DFT results

When Si substituting for C (next to 5 Nb and 1 Ti) in TiNb2WC2 (Pm) (1 in 8) is calculated with hybrid DFT (HSE06) (remark: doubtful: it includes the strain energy of another functional's geometry), the substitutional energy is 3.62 eV.

We ran hybrid DFT (HSE06) on Cd substituting for Cu in CuCrO2 (Cmcm) (1 in 8) (remark: doubtful: it includes the strain energy of another functional's geometry) and found that its substitutional energy is 1.95 eV.

We ran DFT (PBEsol) on a hydrogen substitutional on oxygen in cubic rhenium trioxide (site fraction 1/24) (remark: doubtful) and found that its substitutional energy is 3.06 eV.

We ran r2SCAN+SOC on an indium substitutional on tin in hexagonal CaLaPt4Sn2 (P-6m2, hexagonal) (site fraction 1/8) and found that its substitutional energy is 0.02 eV.

We ran hybrid DFT (HSE06) on I substituting for S in K2Na2SSe (P4mm) (1 in 4) (remark: doubtful: it includes the strain energy of another functional's geometry) and found that its substitutional energy is 1.56 eV.

We ran DFT (LDA) on a germanium substitutional on molybdenum (site 2 of 2) in monoclinic Mo2O9Zn3 (P21/m, monoclinic) (site fraction 1/4) (remark: doubtful: it includes the strain energy of another functional's geometry) and found that its substitutional energy is 6.00 eV.

When Se substituting for C (site 1 of 2) in TaNb2CN2 (P3m1) (1 in 8) is calculated with DFT (PBEsol), the substitutional energy is 4.27 eV.

We ran DFT (PBEsol) on a cadmium substitutional on bismuth (site 2 of 2) in rhombohedral Bi2LaO6Sc (R3, rhombohedral) (site fraction 1/6) and found that its substitutional energy is 1.31 eV.

When a substitutional iron atom (site 1 of 2) in monoclinic Cu (copper) (C2/m, monoclinic) (site fraction 1/27) is calculated with MACE-MPA-0 (machine-learned potential), the substitutional energy is 0.73 eV.

When a cadmium substitutional on gold (site 1 of 2) in monoclinic Au4InSb (P2/c, monoclinic) (site fraction 1/16) is calculated with DFT (PBEsol), the substitutional energy is -0.10 eV.

We ran DFT (r2SCAN) on a copper substitutional on zinc in cubic RuZn6 (Fm-3m, cubic) (site fraction 1/24) and found that its substitutional energy is -0.02 eV.

When a tin substitutional on aluminum in monoclinic AlGa4InSb6 (Pm, monoclinic) (site fraction 1/4) is calculated with TM (remark: doubtful: it includes the strain energy of another functional's geometry), the substitutional energy is 0.57 eV.

We ran rVV10 on a scandium substitutional on zirconium (site 1 of 2) in monoclinic GaIr2NiZn2Zr3 (Cm, monoclinic) (site fraction 1/9) (remark: doubtful: it includes the strain energy of another functional's geometry) and found that its substitutional energy is -0.09 eV.

We ran r2SCAN+D3(BJ)-ATM on Zn substituting for Sc in wolframite-type ScNbO4 (P2/c) (1 in 8) and found that its substitutional energy is 8.22 eV.

When a vanadium substitutional on tantalum in A15 AuTa3 (site fraction 1/24) is calculated with r2SCAN+rVV10, the substitutional energy is -0.13 eV.

When a gallium substitutional on boron (site 3 of 3) in orthorhombic B3Hf2 (Cmcm, orthorhombic) (site fraction 1/30) is calculated with r2SCAN+SOC (remark: doubtful: it includes the strain energy of another functional's geometry), the substitutional energy is 1.93 eV.

When an indium substitutional on magnesium in hexagonal MgSn2 (P-62m, hexagonal) (site fraction 1/12) is calculated with DFT (PBEsol) (remark: doubtful), the substitutional energy is 0.08 eV.

We ran hybrid DFT (HSE06) on an antimony substitutional on phosphorus in NiAs-type aluminum phosphide (P63/mmc, hexagonal) (site fraction 1/18) (remark: doubtful: it includes the strain energy of another functional's geometry) and found that its substitutional energy is 1.53 eV.

We ran SevenNet-l3i5 (machine-learned potential) on Cd substituting for Ag in Mg4Pt2Ag (R-3m) (1 in 4) and found that its substitutional energy is -0.03 eV.

When a tin substitutional on aluminum (site 4 of 4) in trigonal Al2AsBP2 (P3m1, trigonal) (site fraction 1/16) is calculated with MACE-MPA-0 (machine-learned potential), the substitutional energy is 1.23 eV.

We ran PET-MAD-S 1.6 (machine-learned potential) on a zirconium substitutional on niobium (next to 8 Nb) in cubic Mo7Nb9 (Pm-3m, cubic) (site fraction 1/18) and found that its substitutional energy is 0.12 eV.

We ran SCAN on an antimony substitutional on chromium in cubic AlCr4W (F-43m, cubic) (site fraction 1/16) (remark: doubtful: it includes the strain energy of another functional's geometry) and found that its substitutional energy is 1.98 eV.

We ran DFT (r2SCAN) on La substituting for Ca in Ca2Rh4InGa3 (C222) (1 in 6) and found that its substitutional energy is -0.72 eV.

When an aluminum substitutional on zinc (site 1 of 3) in orthorhombic La2MgSi3Zn4 (C222, orthorhombic) (site fraction 1/12) is calculated with DFT (PBEsol), the substitutional energy is 0.23 eV.